Relaxed structures from a DFT study of InMe3 adsorbed on Pt(111), with a quarter layer of O in fcc hollows (2×2)

They can include metastable forms and reference structures, such as a clean host or a free molecule. Learned potentials proposed many of the starting structures, and made any amorphous part.

A slab (C3H9InO4Pt64), relaxed in r2SCAN+rVV10 with the first 32 atoms held:
81
Lattice="11.1024 0 0 -5.5512 9.615 0 0 0 29" pbc="T T F"
Pt 0 1.603 5
Pt 2.776 1.603 5
Pt 5.551 1.603 5
Pt 8.327 1.603 5
Pt -1.388 4.006 5
Pt 1.388 4.006 5
Pt 4.163 4.006 5
Pt 6.939 4.006 5
Pt -2.776 6.41 5
Pt 0 6.41 5
Pt 2.776 6.41 5
Pt 5.551 6.41 5
Pt -4.163 8.814 5
Pt -1.388 8.814 5
Pt 1.388 8.814 5
Pt 4.163 8.814 5
Pt 1.388 0.801 7.266
Pt 4.163 0.801 7.266
Pt 6.939 0.801 7.266
Pt 9.715 0.801 7.266
Pt 0 3.205 7.266
Pt 2.776 3.205 7.266
Pt 5.551 3.205 7.266
Pt 8.327 3.205 7.266
Pt -1.388 5.609 7.266
Pt 1.388 5.609 7.266
Pt 4.163 5.609 7.266
Pt 6.939 5.609 7.266
Pt -2.776 8.012 7.266
Pt 0 8.012 7.266
Pt 2.776 8.012 7.266
Pt 5.551 8.012 7.266
Pt -1.344 2.376 9.5
Pt 4.206 2.375 9.501
Pt -2.74 4.787 9.511
Pt 0.046 4.785 9.502
Pt 2.81 4.787 9.512
Pt 5.597 4.784 9.501
Pt -4.121 7.182 9.497
Pt 1.43 7.182 9.502
Pt -5.517 9.595 9.508
Pt -2.729 9.592 9.497
Pt 0.035 9.594 9.511
Pt 2.821 9.591 9.5
Pt 1.433 2.381 9.614
Pt 6.985 2.377 9.615
Pt -1.339 7.183 9.614
Pt 4.206 7.183 9.614
Pt -1.321 3.97 11.744
Pt 4.227 3.969 11.743
Pt -4.099 8.776 11.73
Pt 1.452 8.773 11.744
Pt 2.779 1.598 11.844
Pt 8.342 1.593 11.844
Pt 5.556 6.409 11.844
Pt 0.116 1.601 11.865
Pt 5.659 1.598 11.868
Pt 1.445 3.911 11.875
Pt 6.997 3.915 11.868
Pt -2.662 6.412 11.864
Pt 0.01 6.404 11.858
Pt 2.886 6.408 11.875
Pt -1.333 8.713 11.864
Pt 4.223 8.714 11.865
O 4.206 0.757 12.991
O 9.789 0.758 12.992
O 1.449 5.573 13.003
O 6.998 5.593 12.991
H -1.44 2.918 14.538
H 5.108 4.479 14.54
H 2.317 9.401 14.544
H 4.217 2.924 14.564
H -2.323 4.479 14.587
H 0.523 9.374 14.564
In 6.939 2.398 14.661
C 6.969 0.224 14.983
C 5.057 3.482 14.982
C 8.833 3.466 14.989
H 6.985 0.039 16.061
H 9.005 3.527 16.068
H 4.898 3.59 16.059

A slab (C3H9InO4Pt64), relaxed in r2SCAN+rVV10 with the first 32 atoms held:
81
Lattice="11.1024 0 0 -5.5512 9.615 0 0 0 29" pbc="T T F"
Pt 0 1.603 5
Pt 2.776 1.603 5
Pt 5.551 1.603 5
Pt 8.327 1.603 5
Pt -1.388 4.006 5
Pt 1.388 4.006 5
Pt 4.163 4.006 5
Pt 6.939 4.006 5
Pt -2.776 6.41 5
Pt 0 6.41 5
Pt 2.776 6.41 5
Pt 5.551 6.41 5
Pt -4.163 8.814 5
Pt -1.388 8.814 5
Pt 1.388 8.814 5
Pt 4.163 8.814 5
Pt 1.388 0.801 7.266
Pt 4.163 0.801 7.266
Pt 6.939 0.801 7.266
Pt 9.715 0.801 7.266
Pt 0 3.205 7.266
Pt 2.776 3.205 7.266
Pt 5.551 3.205 7.266
Pt 8.327 3.205 7.266
Pt -1.388 5.609 7.266
Pt 1.388 5.609 7.266
Pt 4.163 5.609 7.266
Pt 6.939 5.609 7.266
Pt -2.776 8.012 7.266
Pt 0 8.012 7.266
Pt 2.776 8.012 7.266
Pt 5.551 8.012 7.266
Pt -1.352 2.372 9.496
Pt 4.209 2.376 9.491
Pt -2.734 4.783 9.513
Pt 0.045 4.791 9.496
Pt 2.804 4.794 9.503
Pt 5.597 4.787 9.495
Pt -4.123 7.181 9.495
Pt 1.428 7.206 9.523
Pt -5.526 9.596 9.502
Pt -2.729 9.589 9.491
Pt 0.048 9.587 9.535
Pt 2.8 9.582 9.523
Pt 1.432 2.378 9.628
Pt 6.979 2.379 9.627
Pt -1.346 7.188 9.627
Pt 4.205 7.186 9.628
Pt 4.226 3.978 11.732
Pt -4.108 8.772 11.732
Pt 2.798 1.588 11.823
Pt 8.327 1.597 11.838
Pt -1.326 3.969 11.752
Pt 0.005 6.41 11.834
Pt 5.56 6.404 11.85
Pt 0.103 1.571 11.852
Pt 5.645 1.606 11.863
Pt 1.465 3.928 11.859
Pt 6.987 3.921 11.862
Pt -2.678 6.409 11.862
Pt 2.878 6.411 11.852
Pt -1.344 8.729 11.863
Pt 4.213 8.724 11.852
Pt 1.437 8.784 11.917
O 4.212 0.772 13.014
O 9.752 0.757 13.033
O 1.444 5.598 13.033
O 6.995 5.576 13.012
C 1.442 8.779 13.982
In 0.067 3.166 14.206
H 1.436 7.743 14.32
H 0.549 9.303 14.323
H 2.343 9.289 14.322
H 8.55 3.839 14.72
H -1.557 5.309 14.744
H 1.636 1.084 14.961
H 2.6 2.571 14.984
C -1.605 4.264 15.048
C 1.642 2.132 15.263
H -1.511 4.182 16.133
H 1.489 2.214 16.339

A slab (C3H9InO4Pt64), relaxed in r2SCAN+rVV10 with the first 32 atoms held:
81
Lattice="11.1024 0 0 -5.5512 9.615 0 0 0 29" pbc="T T F"
Pt 0 1.603 5
Pt 2.776 1.603 5
Pt 5.551 1.603 5
Pt 8.327 1.603 5
Pt -1.388 4.006 5
Pt 1.388 4.006 5
Pt 4.163 4.006 5
Pt 6.939 4.006 5
Pt -2.776 6.41 5
Pt 0 6.41 5
Pt 2.776 6.41 5
Pt 5.551 6.41 5
Pt -4.163 8.814 5
Pt -1.388 8.814 5
Pt 1.388 8.814 5
Pt 4.163 8.814 5
Pt 1.388 0.801 7.266
Pt 4.163 0.801 7.266
Pt 6.939 0.801 7.266
Pt 9.715 0.801 7.266
Pt 0 3.205 7.266
Pt 2.776 3.205 7.266
Pt 5.551 3.205 7.266
Pt 8.327 3.205 7.266
Pt -1.388 5.609 7.266
Pt 1.388 5.609 7.266
Pt 4.163 5.609 7.266
Pt 6.939 5.609 7.266
Pt -2.776 8.012 7.266
Pt 0 8.012 7.266
Pt 2.776 8.012 7.266
Pt 5.551 8.012 7.266
Pt -1.347 2.398 9.522
Pt 4.203 2.373 9.494
Pt -2.728 4.779 9.535
Pt 0.024 4.775 9.523
Pt 2.8 4.788 9.501
Pt 5.598 4.781 9.491
Pt -4.118 7.183 9.491
Pt 1.423 7.18 9.496
Pt -5.524 9.601 9.503
Pt -2.73 9.593 9.495
Pt 0.042 9.589 9.513
Pt 2.821 9.597 9.497
Pt 1.43 2.378 9.627
Pt 6.98 2.38 9.626
Pt -1.348 7.185 9.628
Pt 4.208 7.185 9.629
Pt 4.219 3.962 11.731
Pt -4.102 8.785 11.732
Pt 2.785 1.596 11.849
Pt 8.332 1.601 11.832
Pt -0.001 6.403 11.84
Pt 2.876 6.376 11.848
Pt 5.572 6.393 11.824
Pt 1.449 8.774 11.753
Pt 0.102 1.602 11.851
Pt 5.649 1.6 11.861
Pt 1.437 3.914 11.852
Pt 6.982 3.92 11.863
Pt -1.339 3.975 11.917
Pt -2.683 6.412 11.863
Pt -1.34 8.728 11.863
Pt 4.24 8.732 11.865
O 4.219 0.768 13.012
O 9.772 0.79 13.031
O 1.425 5.562 13.033
O 6.987 5.578 13.014
C -1.335 3.968 13.982
In 2.834 7.974 14.208
H -1.342 2.931 14.319
H -2.228 4.492 14.322
H -0.434 4.477 14.322
H 6.951 0.625 14.74
H 0.275 8.866 14.729
H 4.244 5.777 14.944
H 5.314 7.19 14.993
C 1.257 9.205 15.051
C 4.325 6.818 15.26
H 1.348 9.121 16.136
H 4.17 6.897 16.336

A slab (C3H9InO4Pt64), relaxed in r2SCAN+rVV10 with the first 32 atoms held:
81
Lattice="11.1024 0 0 -5.5512 9.615 0 0 0 29" pbc="T T F"
Pt 0 1.603 5
Pt 2.776 1.603 5
Pt 5.551 1.603 5
Pt 8.327 1.603 5
Pt -1.388 4.006 5
Pt 1.388 4.006 5
Pt 4.163 4.006 5
Pt 6.939 4.006 5
Pt -2.776 6.41 5
Pt 0 6.41 5
Pt 2.776 6.41 5
Pt 5.551 6.41 5
Pt -4.163 8.814 5
Pt -1.388 8.814 5
Pt 1.388 8.814 5
Pt 4.163 8.814 5
Pt 1.388 0.801 7.266
Pt 4.163 0.801 7.266
Pt 6.939 0.801 7.266
Pt 9.715 0.801 7.266
Pt 0 3.205 7.266
Pt 2.776 3.205 7.266
Pt 5.551 3.205 7.266
Pt 8.327 3.205 7.266
Pt -1.388 5.609 7.266
Pt 1.388 5.609 7.266
Pt 4.163 5.609 7.266
Pt 6.939 5.609 7.266
Pt -2.776 8.012 7.266
Pt 0 8.012 7.266
Pt 2.776 8.012 7.266
Pt 5.551 8.012 7.266
Pt -1.347 2.398 9.522
Pt 4.204 2.373 9.495
Pt -2.728 4.779 9.535
Pt 0.024 4.775 9.523
Pt 2.801 4.788 9.501
Pt 5.598 4.781 9.491
Pt -4.118 7.183 9.491
Pt 1.423 7.18 9.496
Pt -5.523 9.601 9.503
Pt -2.73 9.594 9.495
Pt 0.042 9.59 9.513
Pt 2.822 9.597 9.497
Pt 1.43 2.378 9.627
Pt 6.98 2.38 9.626
Pt -1.348 7.186 9.627
Pt 4.208 7.185 9.629
Pt 4.219 3.963 11.732
Pt -4.101 8.786 11.732
Pt 2.785 1.596 11.85
Pt 8.332 1.602 11.833
Pt 0 6.404 11.839
Pt 5.573 6.394 11.824
Pt 1.45 8.775 11.752
Pt 0.102 1.603 11.851
Pt 5.649 1.6 11.862
Pt 1.437 3.916 11.851
Pt 6.983 3.921 11.864
Pt -1.339 3.976 11.917
Pt -2.683 6.413 11.863
Pt 2.877 6.378 11.85
Pt -1.339 8.729 11.862
Pt 4.241 8.734 11.864
O 4.219 0.768 13.012
O 9.771 0.791 13.032
O 1.425 5.563 13.033
O 6.987 5.579 13.015
C -1.334 3.971 13.982
In 2.849 7.968 14.209
H -1.347 2.935 14.32
H -2.224 4.5 14.322
H -0.43 4.475 14.321
H 0.264 8.796 14.704
H 6.908 0.579 14.754
H 4.327 5.815 14.944
H 5.35 7.261 15
C 1.234 9.152 15.047
C 4.372 6.856 15.263
H 1.31 9.052 16.131
H 4.213 6.928 16.339

A slab (C3H9InO4Pt64), relaxed in r2SCAN+rVV10 with the first 32 atoms held:
81
Lattice="11.1024 0 0 -5.5512 9.615 0 0 0 29" pbc="T T F"
Pt 0 1.603 5
Pt 2.776 1.603 5
Pt 5.551 1.603 5
Pt 8.327 1.603 5
Pt -1.388 4.006 5
Pt 1.388 4.006 5
Pt 4.163 4.006 5
Pt 6.939 4.006 5
Pt -2.776 6.41 5
Pt 0 6.41 5
Pt 2.776 6.41 5
Pt 5.551 6.41 5
Pt -4.163 8.814 5
Pt -1.388 8.814 5
Pt 1.388 8.814 5
Pt 4.163 8.814 5
Pt 1.388 0.801 7.266
Pt 4.163 0.801 7.266
Pt 6.939 0.801 7.266
Pt 9.715 0.801 7.266
Pt 0 3.205 7.266
Pt 2.776 3.205 7.266
Pt 5.551 3.205 7.266
Pt 8.327 3.205 7.266
Pt -1.388 5.609 7.266
Pt 1.388 5.609 7.266
Pt 4.163 5.609 7.266
Pt 6.939 5.609 7.266
Pt -2.776 8.012 7.266
Pt 0 8.012 7.266
Pt 2.776 8.012 7.266
Pt 5.551 8.012 7.266
Pt 8.37 0 9.513
Pt 4.202 2.376 9.493
Pt -2.726 4.783 9.539
Pt 0.016 4.768 9.521
Pt 2.799 4.787 9.508
Pt 5.604 4.782 9.495
Pt -4.13 7.197 9.504
Pt 1.421 7.181 9.485
Pt -5.525 9.612 9.505
Pt -2.749 9.594 9.51
Pt 0.027 9.591 9.502
Pt -1.371 2.401 9.576
Pt 1.445 2.4 9.584
Pt 6.978 2.388 9.641
Pt -1.356 7.188 9.617
Pt 4.2 7.153 9.572
Pt 4.206 3.978 11.733
Pt 1.444 8.779 11.728
Pt 0.038 1.577 11.836
Pt 2.763 1.614 11.837
Pt 5.636 1.609 11.817
Pt 6.978 3.927 11.843
Pt 0.009 6.41 11.82
Pt 5.537 6.415 11.831
Pt -4.13 8.799 11.789
Pt 4.211 8.784 11.802
Pt 1.424 3.912 11.853
Pt -2.696 6.417 11.855
Pt 2.888 6.432 11.852
Pt -1.353 8.73 11.866
Pt 8.382 1.547 11.964
Pt -1.334 3.975 11.968
O 4.213 0.771 13.005
O 1.453 5.588 12.988
O 6.979 5.588 13.009
In 10.578 0.272 14.049
O 8.593 1.315 14.026
C -1.306 4.149 14.02
H -1.055 5.175 14.289
H 1.665 9.376 14.324
H -0.548 3.467 14.408
H 8.807 3.875 14.381
C 7.495 0.749 14.725
H 6.622 1.405 14.661
H 7.788 0.635 15.775
C 5.523 9.585 16.107
H -4.499 9.509 16.204
H 5.053 8.663 16.449
H -0.401 0.817 16.68

A slab (C3H9InO4Pt64), relaxed in r2SCAN+rVV10 with the first 32 atoms held:
81
Lattice="11.1024 0 0 -5.5512 9.615 0 0 0 29" pbc="T T F"
Pt 0 1.603 5
Pt 2.776 1.603 5
Pt 5.551 1.603 5
Pt 8.327 1.603 5
Pt -1.388 4.006 5
Pt 1.388 4.006 5
Pt 4.163 4.006 5
Pt 6.939 4.006 5
Pt -2.776 6.41 5
Pt 0 6.41 5
Pt 2.776 6.41 5
Pt 5.551 6.41 5
Pt -4.163 8.814 5
Pt -1.388 8.814 5
Pt 1.388 8.814 5
Pt 4.163 8.814 5
Pt 1.388 0.801 7.266
Pt 4.163 0.801 7.266
Pt 6.939 0.801 7.266
Pt 9.715 0.801 7.266
Pt 0 3.205 7.266
Pt 2.776 3.205 7.266
Pt 5.551 3.205 7.266
Pt 8.327 3.205 7.266
Pt -1.388 5.609 7.266
Pt 1.388 5.609 7.266
Pt 4.163 5.609 7.266
Pt 6.939 5.609 7.266
Pt -2.776 8.012 7.266
Pt 0 8.012 7.266
Pt 2.776 8.012 7.266
Pt 5.551 8.012 7.266
Pt -1.349 2.373 9.497
Pt 4.21 2.376 9.491
Pt -2.732 4.784 9.513
Pt 0.045 4.793 9.496
Pt 2.805 4.796 9.501
Pt 5.598 4.788 9.495
Pt -4.122 7.182 9.495
Pt 1.428 7.207 9.523
Pt -5.525 9.598 9.503
Pt -2.728 9.589 9.491
Pt 0.049 9.588 9.535
Pt 2.801 9.583 9.522
Pt 1.433 2.378 9.628
Pt 6.981 2.38 9.626
Pt -1.345 7.189 9.627
Pt 4.207 7.188 9.627
Pt 4.229 3.98 11.731
Pt -4.107 8.775 11.732
Pt 2.8 1.592 11.823
Pt 8.33 1.599 11.834
Pt 1.468 3.935 11.849
Pt -1.324 3.972 11.753
Pt 0.006 6.413 11.838
Pt 5.562 6.406 11.85
Pt 0.108 1.576 11.863
Pt 5.647 1.607 11.863
Pt 6.99 3.923 11.862
Pt -2.677 6.411 11.862
Pt 2.88 6.413 11.852
Pt -1.344 8.731 11.863
Pt 4.215 8.726 11.851
Pt 1.438 8.786 11.917
O 4.213 0.775 13.014
O 9.753 0.758 13.032
O 1.447 5.599 13.032
O 6.995 5.577 13.012
C 1.445 8.784 13.982
In 0.06 3.177 14.206
H 1.459 7.748 14.322
H 0.542 9.29 14.323
H 2.337 9.31 14.321
H 8.487 3.411 14.748
H -1.904 5.037 14.726
H 1.92 1.355 14.984
H 2.658 2.966 14.956
C -1.757 4.009 15.052
C 1.778 2.399 15.26
H -1.635 3.972 16.137
H 1.628 2.488 16.336

A slab (C3H9InO4Pt64), relaxed in r2SCAN+rVV10 with the first 32 atoms held:
81
Lattice="11.1024 0 0 -5.5512 9.615 0 0 0 29" pbc="T T F"
Pt 0 1.603 5
Pt 2.776 1.603 5
Pt 5.551 1.603 5
Pt 8.327 1.603 5
Pt -1.388 4.006 5
Pt 1.388 4.006 5
Pt 4.163 4.006 5
Pt 6.939 4.006 5
Pt -2.776 6.41 5
Pt 0 6.41 5
Pt 2.776 6.41 5
Pt 5.551 6.41 5
Pt -4.163 8.814 5
Pt -1.388 8.814 5
Pt 1.388 8.814 5
Pt 4.163 8.814 5
Pt 1.388 0.801 7.266
Pt 4.163 0.801 7.266
Pt 6.939 0.801 7.266
Pt 9.715 0.801 7.266
Pt 0 3.205 7.266
Pt 2.776 3.205 7.266
Pt 5.551 3.205 7.266
Pt 8.327 3.205 7.266
Pt -1.388 5.609 7.266
Pt 1.388 5.609 7.266
Pt 4.163 5.609 7.266
Pt 6.939 5.609 7.266
Pt -2.776 8.012 7.266
Pt 0 8.012 7.266
Pt 2.776 8.012 7.266
Pt 5.551 8.012 7.266
Pt -1.342 2.376 9.491
Pt 4.199 2.372 9.496
Pt -2.748 4.794 9.503
Pt 0.046 4.787 9.495
Pt 2.818 4.782 9.513
Pt 5.597 4.79 9.497
Pt -4.123 7.206 9.523
Pt 1.428 7.181 9.495
Pt -5.503 9.586 9.535
Pt -2.752 9.582 9.523
Pt 0.025 9.596 9.501
Pt 2.822 9.589 9.491
Pt 1.428 2.378 9.627
Pt 6.984 2.378 9.628
Pt -1.346 7.186 9.627
Pt 4.205 7.188 9.627
Pt -1.326 3.978 11.731
Pt 1.443 8.771 11.732
Pt 2.776 1.597 11.838
Pt 8.349 1.587 11.823
Pt 4.225 3.968 11.752
Pt 0.009 6.404 11.85
Pt 5.556 6.41 11.834
Pt 0.093 1.606 11.863
Pt 5.654 1.571 11.851
Pt 1.436 3.921 11.862
Pt 7.016 3.927 11.861
Pt -2.674 6.41 11.852
Pt 2.873 6.408 11.862
Pt -1.338 8.723 11.852
Pt 4.207 8.728 11.864
Pt -4.114 8.784 11.917
O 4.201 0.756 13.033
O 9.763 0.772 13.014
O 1.443 5.576 13.012
O 6.996 5.598 13.032
C -4.11 8.779 13.982
In 5.622 3.163 14.208
H -4.113 7.743 14.32
H -5.005 9.3 14.322
H -3.21 9.292 14.322
H 3.014 3.9 14.711
H 4.051 5.34 14.748
H 7.153 1.052 14.955
H 8.143 2.521 14.986
C 3.971 4.296 15.046
C 7.177 2.097 15.262
H 4.056 4.205 16.131
H 7.025 2.178 16.338

A slab (C3H9InO4Pt64), relaxed in rev-vdW-DF2 with the first 32 atoms held:
81
Lattice="11.1835 0 0 -5.5917 9.6852 0 0 0 29.2117" pbc="T T F"
Pt 0 1.615 5.037
Pt 2.796 1.615 5.037
Pt 5.591 1.615 5.037
Pt 8.388 1.615 5.037
Pt -1.398 4.035 5.037
Pt 1.398 4.035 5.037
Pt 4.193 4.035 5.037
Pt 6.99 4.035 5.037
Pt -2.796 6.457 5.037
Pt 0 6.457 5.037
Pt 2.796 6.457 5.037
Pt 5.592 6.457 5.037
Pt -4.193 8.878 5.037
Pt -1.398 8.878 5.037
Pt 1.398 8.878 5.037
Pt 4.193 8.878 5.037
Pt 1.398 0.807 7.319
Pt 4.193 0.807 7.319
Pt 6.99 0.807 7.319
Pt 9.786 0.807 7.319
Pt 0 3.228 7.319
Pt 2.796 3.228 7.319
Pt 5.592 3.228 7.319
Pt 8.388 3.228 7.319
Pt -1.398 5.65 7.319
Pt 1.398 5.65 7.319
Pt 4.193 5.65 7.319
Pt 6.99 5.65 7.319
Pt -2.796 8.07 7.319
Pt 0 8.07 7.319
Pt 2.796 8.07 7.319
Pt 5.592 8.07 7.319
Pt -1.363 2.397 9.568
Pt 4.227 2.398 9.566
Pt -2.767 4.826 9.578
Pt 0.037 4.824 9.569
Pt 2.821 4.829 9.577
Pt 5.629 4.826 9.566
Pt -4.16 7.239 9.565
Pt 1.431 7.24 9.569
Pt -5.566 9.67 9.574
Pt -2.758 9.667 9.565
Pt 0.027 9.668 9.578
Pt 2.832 9.666 9.568
Pt 1.436 2.403 9.684
Pt 7.025 2.401 9.684
Pt -1.36 7.241 9.685
Pt 4.227 7.241 9.684
Pt -1.34 4.003 11.83
Pt 4.244 4.008 11.818
Pt -4.141 8.847 11.812
Pt 1.449 8.843 11.829
Pt 0.108 1.616 11.942
Pt 2.794 1.614 11.929
Pt 5.684 1.617 11.946
Pt 8.39 1.611 11.928
Pt 7.034 3.954 11.944
Pt -2.696 6.462 11.946
Pt 0 6.455 11.938
Pt 5.588 6.461 11.93
Pt -1.356 8.785 11.945
Pt 4.243 8.787 11.944
Pt 1.447 3.948 11.954
Pt 2.894 6.46 11.954
O 4.232 0.765 13.093
O 9.856 0.77 13.088
O 1.45 5.619 13.1
O 7.038 5.636 13.093
H -1.603 3.51 14.2
H 1.221 9.321 14.244
H 5.004 4.166 14.557
In 7.116 2.35 14.79
H 4.354 2.55 15.036
C 7.282 0.167 15.098
C 8.903 3.626 15.071
C 5.151 3.285 15.2
H -2.585 4.677 15.157
H 2.747 9.563 15.169
H -1.733 3.307 15.971
H 1.15 9.569 16.013
H 5.158 3.609 16.251

A slab (C3H9InO4Pt64), relaxed in vdW-DF2 with the first 32 atoms held:
81
Lattice="11.6431 0 0 -5.8215 10.0832 0 0 0 30.4123" pbc="T T F"
Pt 0 1.681 5.244
Pt 2.911 1.681 5.244
Pt 5.821 1.681 5.244
Pt 8.732 1.681 5.244
Pt -1.456 4.201 5.244
Pt 1.456 4.201 5.244
Pt 4.366 4.201 5.244
Pt 7.277 4.201 5.244
Pt -2.911 6.722 5.244
Pt 0 6.722 5.244
Pt 2.911 6.722 5.244
Pt 5.821 6.722 5.244
Pt -4.366 9.243 5.244
Pt -1.456 9.243 5.244
Pt 1.456 9.243 5.244
Pt 4.366 9.243 5.244
Pt 1.456 0.84 7.62
Pt 4.366 0.84 7.62
Pt 7.277 0.84 7.62
Pt 10.188 0.84 7.62
Pt 0 3.361 7.62
Pt 2.911 3.361 7.62
Pt 5.821 3.361 7.62
Pt 8.732 3.361 7.62
Pt -1.456 5.882 7.62
Pt 1.456 5.882 7.62
Pt 4.366 5.882 7.62
Pt 7.277 5.882 7.62
Pt -2.911 8.402 7.62
Pt 0 8.402 7.62
Pt 2.911 8.402 7.62
Pt 5.821 8.402 7.62
Pt -1.406 2.488 9.956
Pt 4.409 2.487 9.959
Pt -2.875 5.023 9.972
Pt 0.053 5.02 9.96
Pt 2.943 5.022 9.974
Pt 5.87 5.022 9.957
Pt -4.322 7.529 9.96
Pt 1.499 7.527 9.959
Pt -5.788 10.063 9.974
Pt -2.861 10.06 9.959
Pt 0.031 10.062 9.973
Pt 2.962 10.057 9.956
Pt 1.506 2.492 10.078
Pt 7.326 2.491 10.071
Pt -1.406 7.532 10.077
Pt 4.414 7.534 10.078
Pt -1.372 4.157 12.293
Pt 4.44 4.16 12.292
Pt -4.291 9.198 12.294
Pt 1.527 9.192 12.291
Pt 8.725 1.687 12.433
Pt 0.159 1.69 12.483
Pt 2.896 1.688 12.459
Pt 5.977 1.689 12.474
Pt 1.525 4.059 12.486
Pt 7.345 4.066 12.458
Pt -2.757 6.732 12.478
Pt -0.018 6.727 12.469
Pt 3.064 6.734 12.485
Pt 5.803 6.733 12.464
Pt -1.391 9.098 12.478
Pt 4.432 9.103 12.479
O 4.434 0.793 13.529
O 10.258 0.8 13.529
O 1.526 5.839 13.533
O 7.345 5.842 13.528
H -1.795 3.305 15.327
H 5.116 4.229 15.264
H 0.931 9.772 15.296
H 8.802 4.741 15.6
H 2.687 10.026 15.565
In 7.209 2.424 15.745
H 4.412 2.63 15.659
C 7.504 0.194 15.904
C 5.172 3.363 15.927
C 9.046 3.732 15.931
H 1.559 9.986 16.948
H 5.029 3.691 16.958
H 9.344 3.742 16.981

A slab (C3H9InO4Pt64), relaxed in rev-vdW-DF2 with the first 32 atoms held:
81
Lattice="11.1835 0 0 -5.5917 9.6852 0 0 0 29.2117" pbc="T T F"
Pt 0 1.615 5.037
Pt 2.796 1.615 5.037
Pt 5.591 1.615 5.037
Pt 8.388 1.615 5.037
Pt -1.398 4.035 5.037
Pt 1.398 4.035 5.037
Pt 4.193 4.035 5.037
Pt 6.99 4.035 5.037
Pt -2.796 6.457 5.037
Pt 0 6.457 5.037
Pt 2.796 6.457 5.037
Pt 5.592 6.457 5.037
Pt -4.193 8.878 5.037
Pt -1.398 8.878 5.037
Pt 1.398 8.878 5.037
Pt 4.193 8.878 5.037
Pt 1.398 0.807 7.319
Pt 4.193 0.807 7.319
Pt 6.99 0.807 7.319
Pt 9.786 0.807 7.319
Pt 0 3.228 7.319
Pt 2.796 3.228 7.319
Pt 5.592 3.228 7.319
Pt 8.388 3.228 7.319
Pt -1.398 5.65 7.319
Pt 1.398 5.65 7.319
Pt 4.193 5.65 7.319
Pt 6.99 5.65 7.319
Pt -2.796 8.07 7.319
Pt 0 8.07 7.319
Pt 2.796 8.07 7.319
Pt 5.592 8.07 7.319
Pt 0.019 0.002 9.571
Pt 8.423 0.003 9.579
Pt -1.389 2.422 9.645
Pt 1.446 2.422 9.649
Pt 4.225 2.398 9.56
Pt -2.754 4.821 9.605
Pt 0.008 4.81 9.589
Pt 2.814 4.827 9.574
Pt 5.638 4.822 9.564
Pt 1.424 7.236 9.553
Pt 4.223 7.211 9.638
Pt -4.169 7.254 9.57
Pt -2.776 9.669 9.576
Pt 0.02 9.667 9.569
Pt 7.022 2.41 9.707
Pt -1.372 7.246 9.684
Pt 4.23 4.013 11.814
Pt 1.444 8.848 11.806
Pt 0.027 1.598 11.916
Pt 2.774 1.631 11.919
Pt 5.665 1.626 11.899
Pt 1.428 3.949 11.924
Pt 7.022 3.961 11.93
Pt -2.728 6.473 11.923
Pt -0.001 6.462 11.909
Pt 2.899 6.485 11.932
Pt 5.569 6.467 11.913
Pt -1.372 8.803 11.945
Pt -4.172 8.872 11.867
Pt 4.233 8.854 11.878
Pt 8.429 1.558 12.044
Pt -1.352 4.01 12.045
O 4.236 0.781 13.102
O 1.458 5.634 13.082
O 7.023 5.636 13.102
In 10.674 0.263 14.148
O 8.637 1.287 14.133
C -1.312 4.205 14.114
H -0.264 4.233 14.442
H -1.821 5.138 14.386
H 1.681 9.386 14.401
H -1.846 3.335 14.515
C 7.545 0.69 14.827
H 6.658 1.341 14.784
H 7.847 0.551 15.881
C 5.589 9.67 16.223
H -4.512 9.525 16.3
H 5.059 8.786 16.597
H -0.314 0.881 16.772

A slab (C3H9InO4Pt64), relaxed in vdW-DF2 with the first 32 atoms held:
81
Lattice="11.6431 0 0 -5.8215 10.0832 0 0 0 30.4123" pbc="T T F"
Pt 0 1.681 5.244
Pt 2.911 1.681 5.244
Pt 5.821 1.681 5.244
Pt 8.732 1.681 5.244
Pt -1.456 4.201 5.244
Pt 1.456 4.201 5.244
Pt 4.366 4.201 5.244
Pt 7.277 4.201 5.244
Pt -2.911 6.722 5.244
Pt 0 6.722 5.244
Pt 2.911 6.722 5.244
Pt 5.821 6.722 5.244
Pt -4.366 9.243 5.244
Pt -1.456 9.243 5.244
Pt 1.456 9.243 5.244
Pt 4.366 9.243 5.244
Pt 1.456 0.84 7.62
Pt 4.366 0.84 7.62
Pt 7.277 0.84 7.62
Pt 10.188 0.84 7.62
Pt 0 3.361 7.62
Pt 2.911 3.361 7.62
Pt 5.821 3.361 7.62
Pt 8.732 3.361 7.62
Pt -1.456 5.882 7.62
Pt 1.456 5.882 7.62
Pt 4.366 5.882 7.62
Pt 7.277 5.882 7.62
Pt -2.911 8.402 7.62
Pt 0 8.402 7.62
Pt 2.911 8.402 7.62
Pt 5.821 8.402 7.62
Pt 4.396 2.496 9.946
Pt 1.48 7.521 9.939
Pt 0.021 0.012 9.964
Pt 8.778 0.01 9.969
Pt -2.86 5.012 10.007
Pt 0.002 4.994 9.991
Pt 2.92 5.024 9.963
Pt 5.875 5.019 9.95
Pt -4.334 7.543 9.954
Pt 4.4 7.515 10.035
Pt -2.88 10.069 9.963
Pt 0.02 10.063 9.957
Pt -1.447 2.526 10.073
Pt 1.49 2.514 10.06
Pt 7.322 2.51 10.112
Pt -1.425 7.535 10.073
Pt 4.399 4.184 12.285
Pt -4.319 9.23 12.325
Pt 1.51 9.202 12.265
Pt 2.859 1.717 12.436
Pt 5.927 1.711 12.389
Pt 1.484 4.075 12.445
Pt 7.311 4.092 12.443
Pt -2.803 6.747 12.439
Pt -0.03 6.737 12.427
Pt 5.773 6.754 12.422
Pt 4.429 9.22 12.403
Pt 0.038 1.647 12.484
Pt 3.058 6.781 12.454
Pt -1.421 9.118 12.476
Pt 8.789 1.617 12.557
Pt -1.401 4.166 12.636
O 4.415 0.813 13.526
O 1.526 5.871 13.512
O 7.312 5.872 13.535
O 8.978 1.367 14.739
C -1.384 4.383 14.746
In 11.003 0.298 14.761
H -1.973 5.264 14.995
H -1.837 3.48 15.145
H -0.349 4.505 15.061
H 1.704 9.961 15.142
H 7 1.562 15.388
C 7.84 0.87 15.488
H 8.135 0.809 16.541
H -4.93 9.643 16.927
C 5.695 10.018 16.884
H 4.992 9.285 17.273
H -0.22 0.882 17.41
